Calculated properties

- AlN, hydrogen-for-nitrogen substitution (H_N), spin-1/2 defect with net charge -1, off-site H in a vacancy-interstitial-type geometry: HSE (remark: from a small supercell, whose images affect the defect strongly) interatomic distance between H and the closest of the aluminum atoms neighboring it or its unrelaxed position 1.70 Å, 2nd shortest H–Al distance, counting neighbors of H and of its unrelaxed position 1.95 Å, d(H–Al) for the 3rd closest Al neighboring H or its starting site 1.97 Å, length of each of the 2 shortest H–N contacts, counting neighbors of H and of its unrelaxed position 2.33 Å, hydrogen–aluminum separation for the 4th to 5th nearest Al atoms in the combined coordination environment of H and its original site 2.40 Å, d(H–N) for the 3rd–4th closest N atoms among the neighbours of H and of its original site 2.45 Å
- AlAs, hydrogen-for-arsenic substitution (H_As), neutral, H relaxed off-center, resembling a vacancy-interstitial pair: HSE length of each of the 2 shortest H–Al contacts, counting neighbors of H and of its unrelaxed position 1.84 Å, H–Al stretching force constant for the 2 nearest Al atoms among the neighbors of H and of its initial site 1.1 eV/Å², d(H–Al) for the 3rd–4th closest Al atoms among the neighbours of H and of its original site 3.24 Å, stretching constant k(H–Al) for the 3rd–4th nearest Al among atoms neighboring H or its starting site 0.1 eV/Å², length of each of the 4 shortest H–As contacts, counting neighbors of H and of its unrelaxed position 3.24 Å, H–As stretching force constant for the 4 nearest As atoms among the neighbors of H and of its initial site 0.8 eV/Å²